| compound | space group | system | method | remark | electron band mass [m0] |
|---|---|---|---|---|---|
| LiAg2PCl6 | R3 | - | r2SCAN-L | doubtful | 2.07 |
| SeBr3 | Cm | on the lattice of TeBr3 | r2SCAN+D3(BJ) | doubtful | 1.86 |
| Hf4Y3LaO14 | R-3m | -1.5% biaxial strain in the (0001) plane | r2SCAN meta-GGA | - | 0.69 |
| C8H12S4 | P-1 | at 1 GPa | r2SCAN+rVV10 | - | 1.95 |